First-principles data

formula, symmetry, case, functional, remark, result
Mo2Se3Te, P-6m2, -, r2SCAN+D3(BJ), without LO-TO splitting, top optical phonon 351 cm⁻¹
SnGe4Pb, "Imm2, No. 44", under 3 GPa pressure, PBEsol+D3(BJ), -, theoretical band gap 0.00 eV
ordered Cd0.5Zn0.5SiSb1.5P0.5, "P1, No. 1", -, HSE06, -, energy of mixing from CdZnSi2P4 and CdZnSi2Sb4 in the I-4 structure 28.37 meV/atom
ordered Ga0.625Al0.375As, "Amm2, No. 38", -, r²SCAN, -, volume 22.8 Å³ per atom
ordered Mg0.25Zn0.75Se0.5Te0.5, "P3m1, No. 156", -, r2SCAN+D3(BJ), -, static permittivity 9.3
MnV2S6, "C2/m, No. 12", -, PBEsol+DMFT, -, largest lasting moment of a d shell in the paramagnet 1.570 μB; largest instantaneous moment of a d shell 2.337 μB; mass enhancement of the quasiparticles 2.122
Ta2WCo, Fm-3m, on the lattice of Ta2WRu, mBEEF, -, net moment 0.31 μB per atom
Ta2AsP, Imm2, -, BEEF-vdW, -, volume 16.8 Å³ per atom
ordered Cd0.2Mg0.8S0.2Se0.8, "Imm2, No. 44", -, PET-OMAD-S (machine-learned potential), -, volume 25.8 Å³ per atom
sodium hexachloroplumbate, "P-3m1, No. 164", -, HSE06, doubtful: two programs disagree under PBEsol, volume 34.7 Å³ per atom
ordered NbAs0.25P0.75, "Pmm2, No. 25", -3% equibiaxial strain in (001), r²SCAN, -, volume 15.9 Å³ per atom
ScSi2, P21/m, -, HSE06, -, density of states within about 0.4 eV of the Fermi level 0.319 states/eV per atom
MnAlSi, "I4/mmm, No. 139", -, HSE06, without LO-TO splitting, top optical phonon 517 cm⁻¹
Pt3Ni2Au, "P4/mmm, No. 123", under 5 GPa pressure, PBEsol, without LO-TO splitting, top optical phonon 260 cm⁻¹
Hf3Ge3N8, "R-3m, No. 166", -1.5% equibiaxial strain in (11-20), OFR2, -, "energy relative to the unstrained cell 6.668 meV/atom; mean in-plane stress, positive in tension -5.736 GPa"
V2Tl, I4/mmm, on the lattice of Nb2Tl, PBEsol, -, lowest optical phonon at the zone centre (negative if imaginary) 91.08 cm⁻¹